First-principles data

P adatoms on Al/Cu-terminated η2-CuAl(001), axes b < c < a, periodic surface cell of 1.23 square nanometres by optB88-vdW//rev-vdW-DF2 (remark: not checked against measurements; the surface itself rearranges) -> E$_{form}$ per adsorbate (mean, 6.5 nm⁻², reference states PH$_3$(g), H$_2$(g)) -0.88 eV
an adlayer of NiCp on Al-terminated Ni2Al3(10-11), 1.93 nm² cell by RPBE//rev-vdW-DF2 (remark: not checked against measurements) -> E$_{form}$ per adsorbate (mean, 0.5 nm⁻², reference states Ni(s), CH$_4$(g), H$_2$(g)) 4.66 eV, E$_{form}$ per adsorbate (mean, 1.0 nm⁻², reference states Ni(s), CH$_4$(g), H$_2$(g)) 4.67 eV, E$_{form}$ per adsorbate (mean, 1.6 nm⁻², reference states Ni(s), CH$_4$(g), H$_2$(g)) 4.69 eV, E$_{form}$ per adsorbate (mean, 2.1 nm⁻², reference states Ni(s), CH$_4$(g), H$_2$(g)) 4.70 eV, E$_{form}$ per adsorbate (mean, 2.6 nm⁻², reference states Ni(s), CH$_4$(g), H$_2$(g)) 4.99 eV, E$_{form}$ per adsorbate (mean, 3.1 nm⁻², reference states Ni(s), CH$_4$(g), H$_2$(g)) 5.28 eV
C$_2$H$_5$ adlayer on the Al-terminated NiAl(100) surface, periodic surface cell of 1.0 square nanometres by RPBE//rev-vdW-DF2 (remark: not checked against measurements) -> E$_{form}$ per adsorbate (mean, 8.0 nm⁻², reference states CH$_4$(g), H$_2$(g)) 1.82 eV, E$_{form}$ per adsorbate (mean, 9.0 nm⁻², reference states CH$_4$(g), H$_2$(g)) 2.05 eV
an adlayer of acac on Ir(100), 1.19 nm² cell, acac: acetylacetonate by optB88-vdW//rev-vdW-DF2 (remark: not checked against measurements; at best metastable in rev-vdW-DF2; lies above a mixture of thinner and denser layers in rev-vdW-DF2) -> integral formation energy per adsorbate at 4.2 nm⁻² coverage, vs. CH$_4$(g), H$_2$O(g) and H$_2$(g) 4.59 eV
C$_2$H$_5$ adsorbed on Al/Ru-terminated RuAl(110), periodic surface cell of 1.01 square nanometres by rev-vdW-DF2 (remark: not checked against measurements; a forced packing, past saturation) -> E$_{form}$ per adsorbate (mean, 9.9 nm⁻², reference states CH$_4$(g), H$_2$(g)) 1.99 eV
NH adsorbed on Rh(100), periodic surface cell of 1.16 square nanometres by RPBE//rev-vdW-DF2 -> E$_{form}$ per adsorbate (mean, 0.9 nm⁻², reference states NH$_3$(g), H$_2$(g)) 0.10 eV, E$_{form}$ per adsorbate (mean, 3.4 nm⁻², reference states NH$_3$(g), H$_2$(g)) 0.12 eV, E$_{form}$ per adsorbate (mean, 5.2 nm⁻², reference states NH$_3$(g), H$_2$(g)) 0.23 eV, E$_{form}$ per adsorbate (mean, 6.9 nm⁻², reference states NH$_3$(g), H$_2$(g)) 0.28 eV
an adlayer of atomic Cl on Al/Cu-terminated θ-CuAl2(101), 1.41 nm² cell by RPBE//rev-vdW-DF2 (remark: not checked against measurements; the surface itself rearranges; at best metastable in rev-vdW-DF2; may be far too high, as forms that rebuild the surface were set aside) -> E$_{form}$ per adsorbate (mean, 11.4 nm⁻², Cl$_2$(g) reference) -1.45 eV
SiH adsorbed on Si/Ti-terminated Ti$_5$Si$_3$(0001), periodic surface cell of 1.44 square nanometres by r2SCAN+rVV10//rev-vdW-DF2 (remark: not checked against measurements; run without spin, with rev-vdW-DF2's change with spin added) -> E$_{form}$ per adsorbate (mean, 2.8 nm⁻², reference states SiH$_4$(g), H$_2$(g)) -0.74 eV, E$_{form}$ per adsorbate (mean, 6.9 nm⁻², reference states SiH$_4$(g), H$_2$(g)) -0.79 eV, E$_{form}$ per adsorbate (mean, 8.3 nm⁻², reference states SiH$_4$(g), H$_2$(g)) -0.65 eV, E$_{form}$ per adsorbate (mean, 11.1 nm⁻², reference states SiH$_4$(g), H$_2$(g)) -0.48 eV, E$_{form}$ per adsorbate (mean, 12.5 nm⁻², reference states SiH$_4$(g), H$_2$(g)) -0.43 eV, E$_{form}$ per adsorbate (mean, 14.6 nm⁻², reference states SiH$_4$(g), H$_2$(g)) -0.37 eV
Cp adsorbates on Mo$_5$Si$_3$(110) with Si termination, periodic surface cell of 1.68 square nanometres by optB88-vdW//rev-vdW-DF2 (remark: not checked against measurements) -> E$_{form}$ per adsorbate (mean, 0.6 nm⁻², reference states CH$_4$(g), H$_2$(g)) 5.17 eV, E$_{form}$ per adsorbate (mean, 1.2 nm⁻², reference states CH$_4$(g), H$_2$(g)) 5.16 eV, E$_{form}$ per adsorbate (mean, 1.8 nm⁻², reference states CH$_4$(g), H$_2$(g)) 5.16 eV, E$_{form}$ per adsorbate (mean, 2.4 nm⁻², reference states CH$_4$(g), H$_2$(g)) 5.20 eV, E$_{form}$ per adsorbate (mean, 3.0 nm⁻², reference states CH$_4$(g), H$_2$(g)) 5.30 eV, E$_{form}$ per adsorbate (mean, 3.6 nm⁻², reference states CH$_4$(g), H$_2$(g)) 5.33 eV